Simulation summary

With r2SCAN meta-GGA, we obtain for BaAu2Ge2 in P4/nmm a mean Bader basin volume V_Bader of Ba of 25.1 Å³, a mean Bader basin volume V_Bader of Au of 25.0 Å³ and a mean Bader basin volume V_Bader of Ge of 19.3 Å³. With r2SCAN meta-GGA, we obtain for Hf5Ge3N in #193 a mean Bader basin volume V_Bader of Hf of 14.2 Å³, a mean Bader basin volume V_Bader of Ge of 22.5 Å³ and a mean Bader basin volume V_Bader of N of 11.9 Å³. With r²SCAN+rVV10, we obtain for SbAsTe3 in Pnma a mean Bader basin volume V_Bader of Sb of 29.0 Å³, a mean Bader basin volume V_Bader of As of 20.1 Å³ and a mean Bader basin volume V_Bader of Te of 36.4 Å³. Calculations on NbCo2Te3 in #11 with r²SCAN+rVV10 yield a mean Bader basin volume V_Bader of Co of 12.9 Å³, a mean Bader basin volume V_Bader of Nb of 14.5 Å³ and a mean Bader basin volume V_Bader of Te of 32.6 Å³. With r2SCAN meta-GGA, we obtain for SnAu4La2Sb in #164 a mean Bader basin volume V_Bader of La of 21.4 Å³, a mean Bader basin volume V_Bader of Au of 24.5 Å³, a mean Bader basin volume V_Bader of Sn of 25.2 Å³ and a mean Bader basin volume V_Bader of Sb of 27.4 Å³. Calculations on BeY2O4 in #62 with r2SCAN meta-GGA yield a mean Bader basin volume V_Bader of Y of 12.5 Å³, a mean Bader basin volume V_Bader of Be of 1.6 Å³ and a mean Bader basin volume V_Bader of O of 16.1 Å³. With r2SCAN meta-GGA, we obtain for Zn11PtY in #12 a mean Bader basin volume V_Bader of Y of 16.0 Å³, a mean Bader basin volume V_Bader of Pt of 21.2 Å³ and a mean Bader basin volume V_Bader of Zn of 14.7 Å³. With r2SCAN meta-GGA, we obtain for Mo4Ta5Hf in #123 a mean Bader basin volume V_Bader of Hf of 16.7 Å³, a mean Bader basin volume V_Bader of Ta of 16.9 Å³ and a mean Bader basin volume V_Bader of Mo of 17.9 Å³. Calculations on Sn4Mg in #139 with r2SCAN meta-GGA yield a mean Bader basin volume V_Bader of Mg of 8.2 Å³ and a mean Bader basin volume V_Bader of Sn of 34.5 Å³. With r2SCAN meta-GGA, we obtain for CuLa2O4 in #64 a mean Bader basin volume V_Bader of La of 18.1 Å³, a mean Bader basin volume V_Bader of Cu of 8.4 Å³ and a mean Bader basin volume V_Bader of O of 12.7 Å³. Calculations on TlLa2InO6 in P21/c with r2SCAN meta-GGA yield a mean Bader basin volume V_Bader of Tl of 15.2 Å³, a mean Bader basin volume V_Bader of La of 18.5 Å³, a mean Bader basin volume V_Bader of In of 11.4 Å³ and a mean Bader basin volume V_Bader of O of 13.8 Å³. Calculations on InSiTe3 in C2/m with r²SCAN+rVV10 yield a mean Bader basin volume V_Bader of In of 20.0 Å³, a mean Bader basin volume V_Bader of Si of 15.9 Å³ and a mean Bader basin volume V_Bader of Te of 40.8 Å³. With r2SCAN meta-GGA, we obtain for Pt7MnCa2P3 in #119 a mean Bader basin volume V_Bader of Ca of 12.2 Å³, a mean Bader basin volume V_Bader of Mn of 10.2 Å³, a mean Bader basin volume V_Bader of Pt of 19.9 Å³ and a mean Bader basin volume V_Bader of P of 14.7 Å³. With r2SCAN meta-GGA, we obtain for Pt4BaP6 in #15 a mean Bader basin volume V_Bader of Ba of 21.2 Å³, a mean Bader basin volume V_Bader of Pt of 19.7 Å³ and a mean Bader basin volume V_Bader of P of 15.9 Å³. With r2SCAN meta-GGA, we obtain for Ru6MgAs4 in #187 a mean Bader basin volume V_Bader of Mg of 6.2 Å³, a mean Bader basin volume V_Bader of Ru of 16.0 Å³ and a mean Bader basin volume V_Bader of As of 15.6 Å³. Calculations on BaAu2Ge in I-4m2 with r2SCAN meta-GGA yield a mean Bader basin volume V_Bader of Ba of 26.6 Å³, a mean Bader basin volume V_Bader of Au of 30.6 Å³ and a mean Bader basin volume V_Bader of Ge of 19.5 Å³. Calculations on GaPt6Rh in #69 with r2SCAN meta-GGA yield a mean Bader basin volume V_Bader of Rh of 13.8 Å³, a mean Bader basin volume V_Bader of Pt of 15.9 Å³ and a mean Bader basin volume V_Bader of Ga of 10.4 Å³. With r²SCAN+rVV10, we obtain for Ba4SI4 in #12 a mean Bader basin volume V_Bader of Ba of 30.4 Å³, a mean Bader basin volume V_Bader of S of 37.7 Å³ and a mean Bader basin volume V_Bader of I of 53.4 Å³. With r²SCAN+rVV10, we obtain for Pu2AgK3S6 in #12 a mean Bader basin volume V_Bader of K of 20.6 Å³, a mean Bader basin volume V_Bader of Ag of 20.5 Å³, a mean Bader basin volume V_Bader of Pu of 18.8 Å³ and a mean Bader basin volume V_Bader of S of 30.6 Å³. Calculations on InZnAgY in #216 with r2SCAN meta-GGA yield a mean Bader basin volume V_Bader of Y of 15.8 Å³, a mean Bader basin volume V_Bader of Ag of 22.9 Å³, a mean Bader basin volume V_Bader of Zn of 19.8 Å³ and a mean Bader basin volume V_Bader of In of 23.0 Å³. Calculations on BiAg2Pd in #216 with r2SCAN meta-GGA yield a mean Bader basin volume V_Bader of Pd of 19.0 Å³, a mean Bader basin volume V_Bader of Ag of 17.9 Å³ and a mean Bader basin volume V_Bader of Bi of 22.3 Å³. Calculations on Sc3N2 in #166 with r2SCAN meta-GGA yield a mean Bader basin volume V_Bader of Sc of 13.2 Å³ and a mean Bader basin volume V_Bader of N of 14.7 Å³. Calculations on Zn2CaSr2Ge2 in #166 with r²SCAN+rVV10 yield a mean Bader basin volume V_Bader of Sr of 29.9 Å³, a mean Bader basin volume V_Bader of Ca of 14.4 Å³, a mean Bader basin volume V_Bader of Zn of 21.1 Å³ and a mean Bader basin volume V_Bader of Ge of 31.7 Å³. Calculations on Np2O3Cl4 in P-1 with r²SCAN+rVV10 yield a mean Bader basin volume V_Bader of Np of 16.1 Å³, a mean Bader basin volume V_Bader of O of 14.7 Å³ and a mean Bader basin volume V_Bader of Cl of 28.3 Å³.